[r2SCAN+U+rVV10] Mg3CrBr8 (C2/m): distance to the next valence band of its spin = 1.10 eV
[r2SCAN+U] Ti3NbO8 (C2/m): distance to the next valence band of its spin = 0.09 eV